FeNi3Ti4 (space group P4/mmm)
functional: EAM (force field)
remark: without LO-TO splitting
highest Γ-point phonon frequency: 267 1/cm

PdZn4 (space group Immm)
functional: PET-OMAD-S (machine-learned potential)
remark: without LO-TO splitting
highest Γ-point phonon frequency: 198 1/cm

Be2HgTe3 (space group Imm2)
functional: DFT-PBEsol
remark: without LO-TO splitting
highest Γ-point phonon frequency: 461 1/cm

AgAl4Ca2Pd3 (space group P-4m2)
functional: PET-OMAD-S (machine-learned potential)
remark: without LO-TO splitting
highest Γ-point phonon frequency: 316 1/cm